DFT results

LaSc2Rh (P4/mmm, tetragonal) / r²SCAN / ħω_p: 4.45 eV / rms band velocity at the Fermi level: 4.00 ×10⁵ m/s / ρ0 × λ: 10.7 ×10⁻¹⁶ Ω m² / ωp,min: 2.10 eV / largest principal value of ωp: 5.24 eV / ρ0λ along the best axis: 7.85 ×10⁻¹⁶ Ω m²
C16H15AgClN3 (P-1) / r2SCAN+rVV10 / volume per atom: 10.2 Å³/atom